First-principles data

According to transition-state theory on r2SCAN+rVV10, Mo(CO)6 adsorbed on HfO2 (amorphous, bare surface) (1.19 nm² cell) (remark: one patch of a glass that a learned potential made) has a kB T² d ln k_des/dT for molecular desorption at 250 °C of 1.07 eV, a log10(ν_des / s⁻¹) for desorption of the intact molecule at 250 °C of 17.6, a log10(k_des/s⁻¹) for molecular desorption at 150 °C of 4.9, a log10(k_des/s⁻¹) for molecular desorption at 250 °C of 7.3, a log10(k_des/s⁻¹) for molecular desorption at 350 °C of 9.0 and a log10(k_des/s⁻¹) for molecular desorption at 450 °C of 10.1.

At the transition-state theory on optB88-vdW//r2SCAN+rVV10 level, dicarbonyl(cyclopentadienyl)cobalt adsorbed on a full inhibitor layer of bis(dimethylamino)dimethylsilane (bound by SiMe2(NMe2)2 + H* → SiC4H12N* + C2H7N; 2.1 per nm²) on a-SiO2 (4.1 OH/nm²) (1.45 nm² cell) (remark: not checked against measurements; one patch of a glass that a learned potential made; the slab has a lower form; with estimated vibrations) shows a kB T² d ln k_des/dT for molecular desorption at 250 °C of 0.74 eV, a log10(k_des/s⁻¹) for molecular desorption at 150 °C of 8.4, a log10(k_des/s⁻¹) for molecular desorption at 250 °C of 10.1 and a log10(k_des/s⁻¹) for molecular desorption at 350 °C of 11.2.

According to transition-state theory on r2SCAN+rVV10, H2 adsorbed on a full inhibitor layer of trichloro(propyl)silane (bound by Si(nPr)Cl3 → SiC3H7Cl2* + Cl*; 1.7 per nm²) on clean TiN(100) surface (1.78 nm² cell) (remark: this method missed its lab check on layers' densities and losses) has a kB T² d ln k_des/dT for molecular desorption at 250 °C of 0.21 eV, a log10(ν_des / s⁻¹) for desorption of the intact molecule at 250 °C of 14.6, a log10(k_des/s⁻¹) for molecular desorption at 150 °C of 12.1, a log10(k_des/s⁻¹) for molecular desorption at 250 °C of 12.6, a log10(k_des/s⁻¹) for molecular desorption at 350 °C of 12.9 and a log10(k_des/s⁻¹) for molecular desorption at 450 °C of 13.1.

At the transition-state theory on optB88-vdW//r2SCAN+rVV10 level, methoxo(methyl)bis(methylcyclopentadienyl)hafnium adsorbed on a full inhibitor layer of butanethiol (bound by BuSH → C4H9S* + ½ H2; 6.1 per nm²), less one molecule per cell, on bare W(110) (1.48 nm² cell) (remark: not checked against measurements; the reference layer relaxed to a lower form; with estimated vibrations) shows a kB T² d ln k_des/dT for molecular desorption at 250 °C of 0.85 eV, a log10(k_des/s⁻¹) for molecular desorption at 150 °C of 8.6, a log10(k_des/s⁻¹) for molecular desorption at 250 °C of 10.5 and a log10(k_des/s⁻¹) for molecular desorption at 350 °C of 11.8.

According to transition-state theory on optB88-vdW//r2SCAN+rVV10, tricarbonyl(trimethylenemethane)ruthenium adsorbed on a full inhibitor layer of butylamine (bound by BuNH2 → C4H10N* + ½ H2; 2.5 per nm²) on clean Ru(0001) (1.57 nm² cell) (remark: not checked against measurements; it binds more strongly between the inhibitors; with estimated vibrations) has a kB T² d ln k_des/dT for molecular desorption at 250 °C of 0.69 eV, a log10(k_des/s⁻¹) for molecular desorption at 150 °C of 9.3, a log10(k_des/s⁻¹) for molecular desorption at 250 °C of 10.9 and a log10(k_des/s⁻¹) for molecular desorption at 350 °C of 11.9.